Computed values

- NaLaIn2I6 (#146): vdW-DF-C09 (remark: doubtful: it relaxed to a cell whose proportions differ from the given one's by over 8%) E<sub>form</sub> -1.52 eV per atom
- rhombohedral Hg<sub>2</sub>Cd<sub>5</sub>S<sub>4</sub>Se<sub>3</sub> (R3m, No. 160): N12 (remark: doubtful: it includes the strain energy of another functional's geometry) E<sub>form</sub> -0.41 eV per atom
- CuAgCrO4 (I-4): PBEsol E<sub>form</sub> -1.16 eV per atom
- tetragonal LiZn<sub>2</sub>AlO<sub>4</sub> (I-42m, No. 121): RPA@r²SCAN (remark: doubtful: it includes the strain energy of another functional's geometry) E<sub>form</sub> -2.36 eV per atom
- orthorhombic Zr<sub>3</sub>CuN (Cmcm, No. 63): PET-MAD-S 1.6 (machine-learned potential) E<sub>form</sub> -0.96 eV per atom
- rhombohedral BaLaPSe (R3m, No. 160): PBEsol E<sub>form</sub> -1.72 eV per atom
- tetragonal Pb<sub>2</sub>CdSeTe<sub>2</sub> (I4/mmm, No. 139): r2SCAN E<sub>form</sub> -0.49 eV per atom
- monoclinic PtAgCu<sub>2</sub> (P2/m, No. 10): HSE06 (remark: doubtful: it includes the strain energy of another functional's geometry) E<sub>form</sub> -0.05 eV per atom